Calculated properties

* AsIn, point defect S(As), defect charge +1, concentration 1e20 cm⁻³, carrier-phonon scattering not included: r²SCAN + T-matrix and Boltzmann transport (remark: this method missed its lab check on dopants that give free carriers; the defect's scattering is probably a little low; the host's gap nearly or wholly closes in this functional) reduction of the lattice thermal conductivity at 300 K 16 %, added thermal resistivity at 300 K 7.8 m K/kW
* β-N4Si3, point defect C(i), spin-polarized, total moment 2 μB at charge state 0 and 1 μB at charge state -1: HSE06 hybrid DFT (remark: such barriers missed their lab check, and real ones can be far lower) Marcus capture barrier (hole capture at charge -1) 0.17 eV